Relaxed structures from a DFT study of interstitial Ru at the 30° Shockley partial in Si (Fd-3m)

They can include metastable forms and reference structures, such as a clean host or a free molecule. Learned potentials proposed many of the starting structures, and made any amorphous part.

The defect in the dipole's cell (RuSi576, charge -1, net moment 1 μB), relaxed in r2SCAN:
577
Lattice="20.5541 -18.8822 0.9265 19.5229 18.8822 -0.7957 0 0 15.3992" pbc="T T T"
Si 11.985 6.646 -0.264
Si 11.993 9.026 -0.307
Si 27.563 9.839 -0.278
Si 25.382 6.686 -0.181
Si 25.359 9.031 -0.192
Si 14.234 9.804 -0.198
Si 14.26 12.17 -0.178
Si 16.553 3.53 -0.079
Si 23.223 3.533 -0.071
Si 16.502 5.886 -0.146
Si 23.175 5.886 -0.125
Si 18.727 6.666 -0.119
Si 18.708 9.023 -0.135
Si 20.931 9.807 -0.134
Si 20.939 12.164 -0.106
Si 16.5 12.952 -0.114
Si 23.158 12.952 -0.134
Si 23.193 15.308 -0.068
Si 21.019 2.741 -0.042
Si 16.558 15.312 -0.041
Si 18.799 16.107 -0.019
Si 12.381 -0.409 0.143
Si 18.929 -0.395 0.095
Si 14.554 0.388 0.074
Si 21.137 0.388 0.084
Si 19.056 -2.748 0.188
Si 12.424 -2.776 0.265
Si 25.769 -2.731 0.274
Si 28.094 -6.656 0.416
Si 10.288 -6.029 0.428
Si 10.285 -3.722 0.432
Si 8.046 -6.715 0.548
Si 30.328 -5.826 0.523
Si 30.333 -3.43 0.486
Si 5.876 -2.769 0.667
Si 32.625 -2.753 0.811
Si 5.951 -0.389 0.845
Si 3.786 0.411 0.936
Si 32.971 -0.424 1.144
Si 39.543 -0.406 1.067
Si 37.349 0.395 1.118
Si 4.06 2.766 1.158
Si 6.33 3.53 1.242
Si 6.375 5.894 1.32
Si 33.117 3.614 1.385
Si 33.146 5.953 1.444
Si 30.973 0.613 1.548
Si 30.912 2.925 1.517
Si 8.625 6.646 1.522
Si 28.691 6.74 1.579
Si 28.685 9.075 1.619
Si 10.875 9.839 1.59
Si 9.186 -0.622 1.715
Si 10.95 2.694 1.682
Si 13.137 5.877 1.687
Si 26.5 5.908 1.73
Si 15.358 9.026 1.741
Si 24.254 9.802 1.749
Si 13.175 3.514 1.766
Si 26.54 3.563 1.784
Si 19.846 5.88 1.814
Si 15.369 6.665 1.763
Si 22.062 6.665 1.802
Si 22.039 9.018 1.787
Si 17.59 9.808 1.786
Si 17.606 12.168 1.814
Si 24.253 12.151 1.772
Si 19.836 12.954 1.828
Si 28.919 -0.345 1.941
Si 17.684 2.743 1.869
Si 24.35 2.754 1.85
Si 19.901 3.525 1.874
Si 19.886 15.311 1.898
Si 22.111 16.108 1.88
Si 15.603 -0.399 2.047
Si 22.307 -0.392 2.004
Si 11.246 0.368 2.039
Si 17.809 0.392 2.013
Si 24.517 0.405 1.969
Si 17.953 -16.116 2.081
Si 20.181 -15.32 2.069
Si 20.236 -12.962 2.143
Si 20.191 -3.528 2.121
Si 15.73 -2.752 2.131
Si 22.41 -2.747 2.135
Si 22.466 -12.176 2.165
Si 15.828 -12.147 2.184
Si 15.828 -9.799 2.219
Si 22.488 -9.816 2.197
Si 18.042 -9.019 2.187
Si 24.721 -9.034 2.249
Si 18.023 -6.666 2.179
Si 24.718 -6.67 2.231
Si 13.573 -5.9 2.238
Si 20.24 -5.883 2.174
Si 13.531 -3.548 2.191
Si 26.928 -3.507 2.239
Si 11.389 -9.056 2.336
Si 26.95 -5.875 2.311
Si 9.17 -2.881 2.325
Si 29.2 -9.854 2.41
Si 11.377 -6.72 2.363
Si 29.152 -2.674 2.361
Si 31.447 -6.661 2.48
Si 6.941 -5.95 2.494
Si 6.96 -3.613 2.542
Si 33.7 -5.917 2.666
Si 33.746 -3.556 2.739
Si 7.255 0.367 2.693
Si 36.006 -2.772 2.818
Si 2.716 -0.405 2.854
Si 0.526 0.399 2.905
Si 36.24 -0.41 3.032
Si 34.055 0.394 3.101
Si 7.476 2.707 3.15
Ru 29.783 1.575 3.346
Si 34.16 2.767 3.278
Si 32.07 6.749 3.395
Si 9.747 3.432 3.538
Si 29.731 3.86 3.493
Si 9.752 5.823 3.481
Si 29.823 6.122 3.517
Si 11.992 9.026 3.542
Si 11.988 6.646 3.584
Si 27.579 9.819 3.577
Si 14.32 2.735 3.732
Si 27.614 2.822 3.716
Si 16.497 5.881 3.704
Si 23.185 5.882 3.724
Si 18.723 6.664 3.73
Si 25.396 6.674 3.672
Si 18.707 9.022 3.712
Si 25.368 9.024 3.662
Si 14.232 9.809 3.655
Si 20.931 9.808 3.715
Si 14.252 12.177 3.68
Si 20.945 12.165 3.741
Si 16.493 12.955 3.74
Si 23.167 12.953 3.713
Si 21.034 2.743 3.808
Si 16.546 3.524 3.772
Si 23.242 3.528 3.78
Si 16.545 15.315 3.815
Si 23.214 15.311 3.776
Si 18.785 16.106 3.836
Si 18.966 -0.393 3.928
Si 25.636 -0.37 3.925
Si 21.171 0.39 3.913
Si 21.269 -16.115 3.987
Si 16.855 -15.321 4.026
Si 23.512 -15.321 4.016
Si 19.065 -2.746 4.034
Si 12.23 -0.427 4.048
Si 14.443 0.386 3.953
Si 27.853 0.354 4.023
Si 16.905 -12.962 4.096
Si 23.572 -12.963 4.092
Si 19.127 -12.174 4.076
Si 19.143 -9.815 4.109
Si 21.368 -9.031 4.118
Si 21.357 -6.672 4.107
Si 16.91 -5.884 4.105
Si 23.584 -5.891 4.14
Si 16.857 -3.533 4.055
Si 23.546 -3.53 4.081
Si 12.418 -2.773 4.122
Si 25.773 -2.734 4.129
Si 25.815 -12.189 4.161
Si 12.523 -9.808 4.231
Si 25.842 -9.822 4.187
Si 14.725 -9.012 4.155
Si 14.701 -6.667 4.151
Si 28.082 -9.042 4.307
Si 28.09 -6.663 4.264
Si 10.245 -5.911 4.286
Si 10.227 -3.55 4.296
Si 30.337 -3.459 4.344
Si 8.044 -6.718 4.401
Si 30.329 -5.846 4.373
Si 5.917 -2.788 4.509
Si 6.131 -0.427 4.632
Si 32.627 -2.763 4.666
Si 3.923 0.393 4.739
Si 39.481 -0.407 4.943
Si 32.931 -0.43 4.997
Si 37.285 0.394 5.003
Si 4.079 2.757 4.997
Si 30.831 0.5 5.12
Si 6.343 3.52 5.075
Si 33.071 3.595 5.217
Si 6.383 5.887 5.161
Si 33.125 5.936 5.307
Si 30.873 2.811 5.363
Si 8.63 6.644 5.367
Si 10.876 9.834 5.442
Si 10.923 2.68 5.547
Si 13.128 5.866 5.539
Si 28.693 6.733 5.496
Si 28.685 9.068 5.497
Si 13.16 3.499 5.62
Si 26.501 5.892 5.594
Si 15.362 6.657 5.613
Si 22.064 6.663 5.647
Si 15.357 9.02 5.589
Si 22.038 9.016 5.634
Si 17.589 9.804 5.633
Si 24.253 9.8 5.596
Si 24.25 12.148 5.625
Si 17.688 2.744 5.713
Si 24.347 2.742 5.719
Si 19.903 3.526 5.719
Si 26.543 3.537 5.657
Si 19.847 5.88 5.66
Si 17.61 12.164 5.658
Si 19.84 12.952 5.673
Si 19.894 15.31 5.739
Si 22.121 16.109 5.719
Si 17.833 0.392 5.831
Si 24.477 0.388 5.833
Si 17.936 -16.118 5.935
Si 20.167 -15.322 5.923
Si 15.636 -0.4 5.851
Si 22.272 -0.4 5.862
Si 20.226 -12.965 5.994
Si 15.812 -12.163 6.037
Si 22.456 -12.18 6.016
Si 22.479 -9.823 6.047
Si 18.035 -9.028 6.039
Si 18.016 -6.673 6.033
Si 20.233 -5.891 6.026
Si 13.537 -3.553 6.04
Si 20.182 -3.535 5.972
Si 15.735 -2.753 5.972
Si 22.399 -2.754 5.983
Si 28.926 -0.522 5.975
Si 11.093 0.349 5.988
Si 15.819 -9.811 6.071
Si 24.711 -9.048 6.1
Si 24.703 -6.69 6.082
Si 13.578 -5.905 6.081
Si 26.899 -3.557 6.095
Si 11.389 -9.063 6.163
Si 11.38 -6.727 6.166
Si 26.934 -5.913 6.165
Si 29.144 -2.821 6.248
Si 29.201 -9.856 6.259
Si 31.446 -6.668 6.337
Si 6.935 -5.953 6.348
Si 9.145 -2.87 6.302
Si 6.944 -3.617 6.42
Si 33.692 -5.908 6.528
Si 33.734 -3.541 6.608
Si 2.773 -0.403 6.648
Si 7.095 0.397 6.644
Si 35.993 -2.768 6.677
Si 0.578 0.398 6.708
Si 36.147 -0.401 6.919
Si 9.144 -0.618 6.958
Si 33.932 0.407 7.001
Si 7.448 2.726 7.019
Si 34.126 2.773 7.126
Si 29.818 3.555 7.349
Si 9.746 5.828 7.335
Si 32.017 6.712 7.255
Si 9.733 3.441 7.394
Si 29.812 5.912 7.379
Si 11.986 6.645 7.436
Si 11.994 9.023 7.393
Si 27.564 9.834 7.427
Si 25.384 6.676 7.52
Si 25.36 9.024 7.513
Si 14.235 9.803 7.503
Si 14.26 12.169 7.524
Si 14.333 2.735 7.578
Si 27.646 2.742 7.576
Si 16.553 3.529 7.618
Si 23.225 3.527 7.631
Si 16.502 5.884 7.552
Si 23.175 5.882 7.574
Si 18.726 6.666 7.578
Si 18.708 9.022 7.561
Si 20.931 9.806 7.563
Si 20.94 12.163 7.59
Si 16.502 12.95 7.584
Si 23.158 12.951 7.563
Si 23.195 15.307 7.628
Si 21.019 2.739 7.66
Si 16.561 15.31 7.655
Si 18.802 16.106 7.679
Si 21.28 -16.116 7.826
Si 12.382 -0.41 7.841
Si 18.924 -0.398 7.786
Si 25.585 -0.412 7.779
Si 14.554 0.389 7.771
Si 21.131 0.385 7.767
Si 27.775 0.391 7.776
Si 16.835 -15.325 7.876
Si 23.522 -15.325 7.855
Si 16.899 -12.966 7.948
Si 23.575 -12.967 7.935
Si 19.122 -12.179 7.928
Si 16.844 -3.537 7.907
Si 23.526 -3.545 7.93
Si 19.053 -2.751 7.885
Si 25.819 -12.198 8.007
Si 19.14 -9.821 7.96
Si 25.841 -9.831 8.036
Si 14.703 -9.034 8.006
Si 21.364 -9.037 7.969
Si 14.682 -6.684 8.004
Si 21.351 -6.68 7.958
Si 16.894 -5.892 7.956
Si 23.576 -5.902 7.991
Si 12.424 -2.776 7.964
Si 25.75 -2.762 7.979
Si 12.489 -9.822 8.084
Si 28.085 -6.676 8.122
Si 10.288 -6.031 8.129
Si 10.285 -3.723 8.132
Si 28.081 -9.053 8.16
Si 8.046 -6.718 8.249
Si 30.331 -5.883 8.246
Si 30.341 -3.51 8.219
Si 5.877 -2.767 8.363
Si 32.601 -2.731 8.534
Si 5.955 -0.388 8.539
Si 3.792 0.412 8.628
Si 39.55 -0.408 8.755
Si 37.358 0.395 8.801
Si 4.062 2.766 8.855
Si 6.331 3.529 8.94
Si 32.805 -0.378 8.951
Si 6.375 5.893 9.02
Si 33.1 3.599 9.103
Si 33.124 5.94 9.158
Si 8.626 6.642 9.224
Si 30.887 2.872 9.313
Si 28.69 6.73 9.297
Si 28.681 9.066 9.323
Si 10.88 9.821 9.299
Si 9.186 -0.621 9.414
Si 10.95 2.694 9.382
Si 13.138 5.875 9.387
Si 26.499 5.897 9.436
Si 15.36 9.022 9.439
Si 24.251 9.805 9.446
Si 13.175 3.513 9.466
Si 26.54 3.541 9.498
Si 19.843 5.88 9.512
Si 15.37 6.662 9.462
Si 22.06 6.665 9.498
Si 22.037 9.018 9.485
Si 17.591 9.805 9.484
Si 17.61 12.164 9.51
Si 24.252 12.153 9.471
Si 19.839 12.952 9.525
Si 17.68 2.742 9.567
Si 24.342 2.743 9.56
Si 19.896 3.525 9.573
Si 19.891 15.309 9.594
Si 22.115 16.109 9.576
Si 15.601 -0.4 9.744
Si 22.255 -0.403 9.701
Si 28.819 -0.391 9.729
Si 11.248 0.368 9.738
Si 17.806 0.389 9.707
Si 24.452 0.387 9.676
Si 17.95 -16.118 9.772
Si 20.178 -15.321 9.763
Si 20.234 -12.964 9.841
Si 20.177 -3.538 9.821
Si 15.728 -2.754 9.83
Si 22.393 -2.757 9.834
Si 15.813 -12.161 9.889
Si 22.464 -12.181 9.863
Si 15.817 -9.811 9.92
Si 22.483 -9.821 9.897
Si 18.033 -9.028 9.888
Si 24.716 -9.044 9.949
Si 18.014 -6.675 9.879
Si 24.707 -6.682 9.933
Si 13.571 -5.904 9.938
Si 20.23 -5.893 9.874
Si 13.529 -3.551 9.89
Si 26.9 -3.535 9.946
Si 11.384 -9.063 10.037
Si 26.939 -5.898 10.017
Si 9.17 -2.88 10.024
Si 29.127 -2.721 10.049
Si 30.885 0.617 9.96
Si 29.201 -9.859 10.113
Si 11.375 -6.724 10.064
Si 31.457 -6.686 10.196
Si 6.938 -5.945 10.19
Si 6.959 -3.608 10.239
Si 33.703 -5.914 10.367
Si 33.749 -3.547 10.439
Si 7.254 0.367 10.392
Si 36.016 -2.778 10.514
Si 2.729 -0.405 10.545
Si 0.544 0.4 10.59
Si 36.288 -0.42 10.718
Si 34.119 0.38 10.792
Si 7.476 2.707 10.85
Si 34.19 2.762 10.979
Si 32.023 6.716 11.105
Si 9.747 3.43 11.239
Si 29.788 3.72 11.208
Si 9.753 5.821 11.183
Si 29.781 6.031 11.225
Si 11.997 9.017 11.248
Si 11.99 6.64 11.287
Si 27.572 9.832 11.269
Si 14.319 2.734 11.432
Si 27.651 2.772 11.424
Si 16.497 5.88 11.404
Si 23.178 5.885 11.423
Si 18.723 6.664 11.43
Si 25.388 6.678 11.368
Si 18.707 9.022 11.412
Si 25.364 9.029 11.359
Si 14.235 9.803 11.352
Si 20.93 9.808 11.414
Si 14.26 12.17 11.373
Si 20.945 12.166 11.44
Si 16.5 12.948 11.437
Si 23.166 12.957 11.412
Si 21.023 2.742 11.508
Si 16.544 3.523 11.471
Si 23.231 3.531 11.481
Si 16.557 15.307 11.509
Si 23.214 15.313 11.475
Si 18.795 16.104 11.532
Si 18.948 -0.396 11.63
Si 25.525 -0.397 11.639
Si 21.147 0.389 11.617
Si 27.7 0.405 11.609
Si 21.275 -16.114 11.679
Si 16.876 -15.317 11.724
Si 23.516 -15.32 11.712
Si 19.057 -2.75 11.735
Si 12.23 -0.427 11.748
Si 14.445 0.385 11.653
Si 16.912 -12.959 11.796
Si 23.575 -12.961 11.791
Si 19.132 -12.173 11.775
Si 19.143 -9.816 11.809
Si 21.367 -9.033 11.818
Si 21.351 -6.676 11.808
Si 16.902 -5.892 11.805
Si 23.577 -5.897 11.842
Si 16.85 -3.539 11.755
Si 23.526 -3.541 11.781
Si 12.418 -2.772 11.821
Si 25.746 -2.745 11.83
Si 25.817 -12.187 11.861
Si 12.506 -9.834 11.932
Si 25.843 -9.82 11.888
Si 14.711 -9.028 11.855
Si 14.692 -6.679 11.851
Si 28.084 -9.042 12.009
Si 28.094 -6.662 11.968
Si 10.244 -5.909 11.985
Si 10.226 -3.549 11.996
Si 30.345 -3.457 12.029
Si 8.04 -6.709 12.097
Si 30.334 -5.846 12.073
Si 5.917 -2.786 12.208
Si 6.13 -0.425 12.333
Si 32.635 -2.738 12.359
Si 3.922 0.394 12.44
Si 30.937 0.622 12.43
Si 39.521 -0.409 12.63
Si 32.995 -0.402 12.694
Si 37.341 0.397 12.679
Si 4.079 2.758 12.696
Si 6.343 3.52 12.775
Si 33.131 3.614 12.929
Si 6.384 5.888 12.861
Si 30.923 2.887 13.041
Si 33.138 5.952 13.005
Si 8.63 6.644 13.068
Si 10.877 9.838 13.142
Si 10.923 2.679 13.247
Si 13.129 5.863 13.241
Si 28.681 6.757 13.173
Si 28.678 9.086 13.183
Si 13.16 3.497 13.322
Si 26.541 3.553 13.348
Si 26.495 5.907 13.29
Si 15.364 6.656 13.313
Si 22.061 6.666 13.348
Si 15.358 9.018 13.289
Si 22.036 9.019 13.334
Si 17.591 9.803 13.335
Si 24.25 9.806 13.293
Si 24.247 12.153 13.324
Si 17.684 2.744 13.414
Si 24.343 2.75 13.413
Si 19.898 3.527 13.42
Si 19.845 5.882 13.362
Si 17.611 12.163 13.36
Si 19.841 12.952 13.374
Si 19.894 15.311 13.441
Si 22.122 16.11 13.42
Si 28.999 -0.337 13.454
Si 17.831 0.392 13.538
Si 24.436 0.395 13.55
Si 17.962 -16.115 13.63
Si 20.186 -15.316 13.619
Si 15.636 -0.4 13.554
Si 22.244 -0.399 13.568
Si 20.237 -12.958 13.692
Si 15.825 -12.152 13.735
Si 22.466 -12.171 13.715
Si 22.489 -9.811 13.747
Si 18.038 -9.023 13.739
Si 18.016 -6.67 13.733
Si 20.233 -5.889 13.726
Si 13.536 -3.552 13.74
Si 20.18 -3.535 13.673
Si 15.734 -2.753 13.673
Si 22.395 -2.752 13.687
Si 11.093 0.349 13.688
Si 15.823 -9.804 13.77
Si 24.722 -9.03 13.8
Si 24.72 -6.666 13.781
Si 13.577 -5.904 13.78
Si 26.927 -3.502 13.787
Si 11.386 -9.06 13.86
Si 11.379 -6.725 13.864
Si 26.955 -5.873 13.863
Si 29.162 -2.676 13.877
Si 29.203 -9.855 13.96
Si 31.448 -6.66 14.037
Si 6.933 -5.949 14.048
Si 9.144 -2.869 14.002
Si 6.942 -3.614 14.12
Si 33.7 -5.914 14.215
Si 33.747 -3.551 14.289
Si 7.092 0.396 14.347
Si 36.008 -2.773 14.366
Si 2.773 -0.402 14.353
Si 0.579 0.399 14.416
Si 36.229 -0.41 14.583
Si 34.054 0.417 14.648
Si 9.143 -0.618 14.659
Si 7.446 2.725 14.719
Si 34.177 2.783 14.83
Si 32.026 6.728 14.948
Si 29.827 3.616 15.012
Si 9.745 5.828 15.035
Si 29.812 5.956 15.042
Si 9.732 3.441 15.094
Si 14.333 2.735 15.28
Si 27.663 2.776 15.264
Si 25.631 -0.38 15.444
Si 27.842 0.426 15.382
Si 21.283 -16.114 15.529
Si 16.871 -15.314 15.572
Si 23.525 -15.322 15.556
Si 16.915 -12.956 15.645
Si 23.579 -12.962 15.636
Si 19.135 -12.17 15.626
Si 16.847 -3.533 15.608
Si 23.544 -3.528 15.628
Si 25.822 -12.191 15.706
Si 19.149 -9.812 15.659
Si 25.846 -9.821 15.735
Si 14.709 -9.025 15.705
Si 21.372 -9.027 15.668
Si 14.686 -6.677 15.703
Si 21.361 -6.67 15.656
Si 16.897 -5.887 15.656
Si 23.587 -5.886 15.69
Si 12.495 -9.81 15.78
Si 28.086 -9.038 15.857
